β-Ga2O3 (C2/m), substitutional Mg impurity at the Ga site, charge 0, spin 1/2, on the Ga site with 6 O at a mean 2.00 Å, about C1 symmetry, nucleus: Mg with 6 O at 1.98 to 2.15 Å, part of the defect, 2.15 Å from the atom with the most spin by DD-PBE0 on HSE06 geometries → quadrupole coupling eQVzz/h of ²⁵Mg 7.15 MHz, net spin on the atom (in its Voronoi cell) -0.004 electrons